{"formula": "N dangling bond (backed by three Ga) with O in place of the N near the interface of Al2SiO5 on GaN(0001)", "case": "at a depth of 1.2 Å in GaN, measured from interface 2 between its N face (000-1) and Al2SiO5", "xc": "HSE", "remark": "one site in one model; shallow levels aren't counted", "thermodynamically stable charge state for all Fermi levels in the GaN gap [e]": 0.00}
{"formula": "N dangling bond (backed by three Ga) with O in place of the N near the interface of Al2O3 on GaN(0001)", "case": "at a depth of 1.2 Å in GaN, measured from interface 2 between its N face (000-1) and Al2O3", "xc": "HSE", "remark": "one site in one model; shallow levels aren't counted", "thermodynamically stable charge state for all Fermi levels in the GaN gap [e]": 0.00}
{"formula": "a Ga dangling bond (backed by three N) with added F near the interface of SiO2 on the polar faces of GaN", "case": "0.7 Å into the GaN from interface 1, the Ga face, (0001), of GaN against SiO2", "xc": "r²SCAN", "remark": "one site in one model; shallow levels aren't counted; a lower structure may be missing", "thermodynamically stable charge state for all Fermi levels in the GaN gap [e]": 0.00}